Simulation summary

crystal; case; functional; remark; result
OH-terminated amorphous SiO2 (4.1 OH nm⁻²); "reaction O-H* + O-SnMe3* → (O)2SnMe2* + CH4 (later ligand exchange; following O-H* + SnMe4 → O-SnMe3* + CH4; the grafted Sn is bonded to one O of the surface), 1.45 nm² supercell"; HSE06-D3(BJ)//r2SCAN+rVV10; "not checked against measurements; may be largely strain; one patch of a glass that a learned potential made"; "ΔE_rxn (to separated products) -0.16 eV; ΔE to the adsorbed products (before desorption) -0.39 eV; desorption energy of the gaseous byproduct 0.23 eV"
reaction Al(acac)I2* → AlI2* + acac* on Al/Cu-terminated η2-CuAl(001) (axes b < c < a); acac: acetylacetonate; RPBE//rev-vdW-DF2; this method puts whole depositions too far uphill; ΔE_r (each adsorbed species calculated separately) -0.03 eV
elementary step CF2* + * → CF* + F* on Pt(111); -; rev-vdW-DF2; not checked against measurements; ΔE_r (each adsorbed species calculated separately) 0.02 eV
CH3OH* → CH2OH* + H* on Cp-precovered Ru(0001) (1.3 Cp/nm²); surface cell area 1.59 nm²; RPBE//rev-vdW-DF2; not checked against measurements; ΔE_r (each adsorbed species calculated separately) 0.04 eV
reaction iPr-amd* → CH3CH(CH3)NC(CH3)NC(CH3)CH3* + H* on Al/Cu-terminated θ-CuAl2(101); iPr-amd: N,N'-diisopropylacetamidinate; optB88-vdW//rev-vdW-DF2; not checked against measurements; ΔE_r (each adsorbed species calculated separately) 0.29 eV
Al–CH3CH(CH2)CH3 bond scission in Al(CH3CH(CH2)CH3)3* giving Al(CH3CH(CH2)CH3)2* + CH3CH(CH2)CH3* on Al-terminated RuAl(100); -; r2SCAN+rVV10//rev-vdW-DF2; this method puts whole depositions too far uphill; ΔE_r (each adsorbed species calculated separately) 0.26 eV
surface reaction Al(CH3)3Cl_ads → Al(CH3)2Cl_ads + CH3_ads on NiAl(100), Al termination; -; rev-vdW-DF2; "this method puts whole depositions too far uphill; a bond is so stretched that an adsorbate may be little more than its pieces"; ΔE_r (each adsorbed species calculated separately) -0.78 eV
CH3O* → CH3* + O* on Co/Si-terminated CoSi2(110); -; optB88-vdW//rev-vdW-DF2; not checked against measurements; ΔE_r (each adsorbed species calculated separately) -1.03 eV
reaction Zr(CH3O)(CH3)* → Zr(CH3O)* + CH3* on Al-terminated D0₂₃-ZrAl3(110); -; RPBE//rev-vdW-DF2; this method puts whole depositions too far uphill; ΔE_r (each adsorbed species calculated separately) 0.06 eV
the reaction Si2H6* + F* → SiH3SiH2* + HF* on Mo(321) precovered with 10.8 F per nm²; 1.11 nm² cell; r2SCAN+rVV10//rev-vdW-DF2; "not checked against measurements; an adsorbate has partly split; an adsorbed state may be short-lived; it may split as it lands"; ΔE_r (each adsorbed species calculated separately) 1.00 eV
the reaction HCOOH* → COOH* + H* on Rh(111) precovered with 9.9 F per nm²; 1.01 nm² cell; RPBE//rev-vdW-DF2; not checked against measurements; ΔE_r (each adsorbed species calculated separately) 0.52 eV
reaction Ir(C2H4)2(Cp)* + H* → Ir(C2H4)2* + CpH* on Si-terminated IrSi(011) (axes b < a < c); -; optB88-vdW//rev-vdW-DF2; this method puts whole depositions too far uphill; ΔE_r (each adsorbed species calculated separately) -1.68 eV
reaction Al(CH3)* → Al* + CH3* on Al-terminated Ni2Al3(10-11); -; optB88-vdW//rev-vdW-DF2; this method puts whole depositions too far uphill; ΔE_r (each adsorbed species calculated separately) -0.22 eV
the reaction HCOOH* → CHOH* + O* on Ir(111) precovered with 1.9 acac per nm²; 1.61 nm² cell, acac: acetylacetonate; optB88-vdW//rev-vdW-DF2; not checked against measurements; ΔE_r (each adsorbed species calculated separately) 0.23 eV
the reaction Ti(N(CH3)2)2Cl2* + SiH3* → Ti(N(CH3)2)2Cl* + SiH3Cl* on Si-terminated C49-TiSi2(021) (axes a < c < b); -; rev-vdW-DF2; this method puts whole depositions too far uphill; ΔE_r (each adsorbed species calculated separately) 0.90 eV
Ge(110), with one H on each top Ge atom; etch step (*Ge)(*GeH)2GeH + H(g) → Ge-H-Ge, with the radical bridging the two atoms whose bond has parted (H• breaking the Ge-Ge chain bond), 1.36 nm² cell; HSE06-D3(BJ)//r2SCAN+rVV10; not checked against measurements; energy change on forming the product from the separated reactants -0.45 eV